Calculated properties

Q: What does RPA+ on r²SCAN's orbitals give for Al interstitial migration in diamond-cubic silicon (+1 charge state) (remark: r2SCAN's gap at that k-point is only 0.29 eV in one structure, and the RPA is unsure at small gaps)?
A: The migration barrier (at least along [1 0 -1]) is 1.21 eV.

Q: What does HSE06 give for La migration by the vacancy mechanism in ZrO2 (space group P21/c) (monoclinic, on Zr's site, paired with a vacancy of Zr, charge -5)?
A: The migration barrier (along [0 0 1]) is 2.76 eV and the top of the highest hop in which the guest moves is 2.62 eV.

Task: estimate the HSE06 on a learned potential's paths result for Sr interstitial migration in Sr3La(CN2)2F5 (space group Cm, #8) (ion charge: 2, path: the easiest).
Answer: migration barrier 0.93 eV

Q: What does r2SCAN give for Pd interstitial migration in bulk 2H-molybdenum disulphide (neutral)?
A: The migration barrier (within the (0 0 1) plane) is 0.59 eV.

Q: What does r²SCAN+rVV10 on a learned potential's paths give for Al interstitial migration in ordered AlSb0.5As0.5 (space group P-4m2, #115) (ion charge: 3, path: the easiest)?
A: The migration barrier is 0.62 eV.

Q: What does r2SCAN give for Cu interstitial migration in zinc-blende gallium antimonide (+1 charge state)?
A: The migration barrier (in all three dimensions) is 0.22 eV.

Task: estimate the HSE06 result for Co interstitial migration in rutile stannic oxide (+3 charge state) (remark: At the highest saddle the closed shell isn't the lowest electronic state; If the spin changes on the way, to 2 unpaired electrons, the barrier in r2SCAN could be as low as 1.11 eV; If the spin changes on the way, to 2 unpaired electrons, the barrier in HSE06 could be as low as 0.92 eV; If the spin changes on the way, to 4 unpaired electrons, the barrier in r2SCAN in the smaller cell could be as low as 1.18 eV).
Answer: migration barrier (along [0 0 1]) 2.21 eV

Q: What does r2SCAN give for Ta migration by the interstitial mechanism in SiC (3C, charge +1) (remark: r2SCAN's barrier changed by -0.30 eV from the smaller supercell to the larger, so it may not be converged in the cell's size; In r2SCAN, at the lowest form, the triplet lies only +0.33 eV from the closed shell before it relaxes, and it has a path only in the smaller cell; this method missed its lab check)?
A: The migration barrier (in all three dimensions) is 1.24 eV.

Q: What does r²SCAN on a learned potential's paths give for migration of the Sc vacancy in scandium niobate (ScNbO4) (space group C2/m, #12) (ion charge: 3, path: the easiest)?
A: The migration barrier is 1.83 eV.

Q: What does RPA+ on r²SCAN's orbitals give for migration of the Cs vacancy in CsCl-type cesium bromide (-1 charge state) (remark: not checked against measurements)?
A: The migration barrier (one hop, over the shortest distance, 4.33 Å) is 0.40 eV.

Task: estimate the RPA+ on r²SCAN's orbitals result for Cl migration by the vacancy mechanism in WSe2 (bulk 2H, on Se's site, paired with a vacancy of Se, charge +1) (remark: r2SCAN's gap at that k-point is only 0.38 eV in one structure, and the RPA is unsure at small gaps; this method missed its lab check).
Answer: migration barrier (within the (0 0 1) plane) 3.07 eV

Q: What does HSE06 give for Al migration by the interstitial mechanism in ZnSe (space group F-43m) (zinc-blende, charge +3) (remark: In r2SCAN a form with the displaced host atom further from the guest, or the host further rearranged, lies up to 0.2 eV below the lowest compact form)?
A: The migration barrier (in all three dimensions) is 1.54 eV.